compound  space group  method  result  expt.
bismuth arsenide (BiAs)  Pnma  r²SCAN  density ρ 8.11 g/cm3; energy above the convex hull of competing phases 38 meV atom⁻¹; cohesive energy of the solid 2.57 eV/atom  -
Hf4NbTe2  I4/mmm  r2SCAN+rVV10  density ρ 10.69 g/cm3; energy above the convex hull of competing phases 30 meV atom⁻¹; cohesive energy of the solid 5.99 eV/atom; DOS at the Fermi level 0.56 per eV per atom  -
Rb2Bi  Pnma  r²SCAN  density ρ 4.54 g/cm3; energy above the convex hull of competing phases -1 meV atom⁻¹; cohesive energy of the solid 1.74 eV/atom; DOS at the Fermi level 0.04 per eV per atom  -
Tm15H4O15F11  P3m1  r²SCAN  density ρ 9.04 g/cm3; energy above the convex hull of competing phases 13 meV atom⁻¹  -
Ga2WN4  R-3  r²SCAN  density ρ 6.56 g/cm3; energy above the convex hull of competing phases 90 meV atom⁻¹; cohesive energy of the solid 5.17 eV/atom  -
ZrTe2Se  P21/m  r2SCAN+D4  density ρ 6.21 g/cm3; energy above the convex hull of competing phases 46 meV atom⁻¹; DOS at the Fermi level 0.12 per eV per atom  -
Cu2PtSc3O6  P-3m1  r²SCAN  density ρ 5.99 g/cm3; energy above the convex hull of competing phases 110 meV atom⁻¹; cohesive energy of the solid 6.06 eV/atom; DOS at the Fermi level 0.04 per eV per atom  -
rutile vanadium dioxide  -  SCAN  density ρ 4.75 g/cm3; DOS at the Fermi level 0.42 per eV per atom  density = 4.65 g/cm³ (tetragonal, theoretical density)